First-principles data

[optB88-vdW//r²SCAN+rVV10] a-Si3N4 surface bearing 4.3 NH2 groups and 4.3 NH groups per nm², reaction N-H* + SiH3(NSi2H6) → N-SiH3* + disilazane, 1.16 nm² surface unit cell (remark: r2SCAN+rVV10 missed its lab check on barriers; its edge-sharing tetrahedra may be unusually reactive; one patch of a glass that a learned potential made; the slab has a lower form): activation barrier from the adsorbed state = 1.02 eV, ETS relative to the separated reactants = 0.21 eV
[r2SCAN meta-GGA] amorphous In-Ga-Zn oxide (In:Ga:Zn = 5:1:6), In atom (bonded to 6 O at 2.09 to 2.32 Å), defect-free, quenched sample 1 (remark: such values missed their lab check, which had only other elements; a learned potential made the glass): ¹¹⁵In NMR quadrupolar coupling parameter C_Q = 185 MHz, EFG asymmetry parameter η = 0.36
[r²SCAN ΔSCF on r²SCAN+rVV10 geometries] hydroxylated wz-ZnO(0001) (5.6 μ-OH nm⁻²), Cl atom (in AlCl2; bonded to Al) of the adsorbed product of the step O-H* + AlCl3 → O-AlCl2* + HCl, adsorbed at an areal density of 0.92/nm² (remark: not checked against measurements; the slab has an unscreened polarization field; the product may have lower forms): Cl 2p3/2 XPS chemical shift referenced to the Cl atom bonded to Al in the free AlCl3 molecule = -3.98 eV, initial-state contribution to the chlorine 2p3/2 chemical shift from chlorine bonded to aluminum in AlCl3 vapour = -2.96 eV, final-state contribution to the Cl 2p3/2 core-level shift relative to Cl bonded to Al in gas-phase AlCl3 = -1.02 eV
[HSE06-D3(BJ)//r²SCAN+rVV10] bare α-quartz SiO2(0001), closed by siloxane bridges, etch step (*O)4Si + HF(g) + HF(g) → (*O)3SiF + *OH + HF(g) (HF breaking the Si-O back bond, with a second HF as the proton's relay), 1.44 nm² cell (remark: one edge is a state of the slab's back): calculated pre-reaction bandgap of the thin slab with surface states = 7.71 eV, pre-reaction highest occupied energy level of the slab with respect to vacuum = -9.71 eV, E_LUMO − E_vac of the slab before reaction = -2.00 eV, calculated electronic band gap of the thin slab model at the end of the step, including surface states, with any evolved gas removed = 7.43 eV, position of the slab's highest occupied electronic level after the step and loss of any gaseous product (vacuum level set to zero) = -9.56 eV, lowest unoccupied orbital energy ε_LUMO of the slab relative to E_vac (post-step, any volatile product removed) = -2.13 eV
[r²SCAN on r²SCAN+rVV10 geometries] bare Mo(110) slab, intact adsorbed acetic acid, adsorbed at an areal density of 0.89/nm²: post-adsorption work function φ = 4.00 eV
[r2SCAN meta-GGA] 4H-SiC, pair made of a substitutional arsenic impurity at the silicon site and a substitutional nitrogen impurity at the carbon site, 4H polytype, charge 0, on the Si site with 4 C at 1.88 to 1.89 Å and the C site with 4 Si at 1.88 to 1.90 Å, atom: N with 3 Si at 1.73 to 1.77 Å, part of the defect: net Bader charge on N in the ground state = -2.27 e
[LAK ΔSCF on r²SCAN geometries] underdense amorphous InGaZnO4 of density 5.24 g/cm³, metal with a share of the trapped electrons at interstitial H (charge -1; with two electrons trapped on metals) (remark: not checked against measurements; a learned potential made the glass; without the cell's charged background, about 0.2 eV higher per unit of positive charge; some sites may ionize in a larger cell; some sites aren't minima in HSE06; most sites include a lasting rearrangement of the glass; most sites are probably less stable than at charge +1): avg. ΔBE(In 3d) (35 In sites, vs. mean In BE of the defect-free film) = -0.38 eV, minimum In 3d core-level shift (CLS) across 35 In sites, referenced to the mean In binding energy in the defect-free film = -1.24 eV, In 3d BE shift vs. the defect-free film's In mean (highest of 35 sites occupied by In) = 0.38 eV, average In 3d binding energy shift of the 20 In atoms coordinated by 3 O, with respect to the In average in the defect-free film = -0.34 eV, average In 3d binding energy shift of the 13 In atoms coordinated by 4 O, with respect to the In average in the defect-free film = -0.43 eV
[r²SCAN+rVV10//rev-vdW-DF2] the reaction 10/3 TaSi2(s) + TaCp(CO)4(g) → 2 SiO2(s) + 14/3 SiC(s) + 13/3 TaC(s) + 5/2 H2(g) (remark: this method missed its lab check, putting depositions too far uphill): electronic reaction energy ΔEr = -17.11 eV, ΔG_rxn (200 °C, each gas at 1 bar) = -17.39 eV, ΔG_rxn (300 °C, each gas at 1 bar) = -17.32 eV, ΔG_rxn (400 °C, each gas at 1 bar) = -17.26 eV
[HSE06 on r²SCAN+rVV10 geometries] a free-standing (111) film of 3 cation layers cut from non-polar orthorhombic (Pbcn) Hf0.5Zr0.5O2, indexed on a 4.9 × 5.7 × 5.2 Å cell, Hf and Zr in alternate planes, bare (remark: not checked against measurements; it may have no barrier to the lower form; only metastable; the k-mesh can miss a band edge): E_vac − E_VBM at the surface with the higher E_vac = 7.76 eV, IP (surface with the lower vacuum level) = 7.66 eV, electron affinity of the surface with the higher vacuum level = 2.38 eV, electron affinity χ at the face with the lower vacuum level = 2.27 eV, calculated E_gap (counting any surface states) = 5.38 eV
[transition-state theory on rev-vdW-DF2//r²SCAN+rVV10] 2×1-reconstructed clean Si(001) surface at −3.0% biaxial in-plane strain, reaction SiH2Cl2(g) → SiHCl2* + H* (dissociative adsorption) at the two atoms of one dimer (bare Si and bare Si), surface cell area 2.22 nm² (remark: r2SCAN+rVV10 missed its lab check on barriers): log10 of the reaction rate per free site in s⁻¹ from the gas at 1 Torr and 400 °C = 1.6, log10 of the reaction rate per free site in s⁻¹ from the gas at 1 Torr and 600 °C = 1.6, log10 of the reaction rate per free site in s⁻¹ from the gas at 1 Torr and 800 °C = 1.6, log10 of the reaction rate per free site in s⁻¹ from the gas at 1 Torr and 1000 °C = 1.6, log10[k(400 °C)/s⁻¹], starting from the adsorbed state = 9.3, log10[k(600 °C)/s⁻¹], starting from the adsorbed state = 9.9
[HSE06 hybrid DFT] orthorhombic CaPtAl [No. 62], r2SCAN cell and atomic positions, with c > a > b: areal ballistic conductance for transport normal to the (001) plane = 0.288 ×10¹⁵ S/m², areal ballistic conductance for transport normal to the (100) plane = 0.423 ×10¹⁵ S/m², areal ballistic conductance for transport normal to the (010) plane = 0.610 ×10¹⁵ S/m², areal ballistic conductance for transport normal to the (110) plane = 0.590 ×10¹⁵ S/m², areal ballistic conductance for transport normal to the (101) plane = 0.374 ×10¹⁵ S/m², areal ballistic conductance for transport normal to the (011) plane = 0.553 ×10¹⁵ S/m²
[HSE06 ΔSCF on r²SCAN+rVV10 geometries] hydroxylated α-Al2O3(0001) surface with 15.3 bridging OH groups per nm², surface O atom (bonded to 2 Al, and to Hf of the adsorbate; accepting an H bond from O; 0.1 Å above the adsorbate-free surface's top heavy atom) beside the adsorbed product of the step O-H* + Hf(MeCp)2Me(OMe) → O-Hf(MeCp)2(OMe)* + CH4, adsorbed at an areal density of 0.73/nm² (remark: its lab check passed, but had no case like this; the product may have lower forms): O 1s BE (vs. E_vac of the adsorbate-free surface, one-point calibration to experiment) = 533.43 eV, O 1s relative binding energy (substrate line set to zero) = -0.72 eV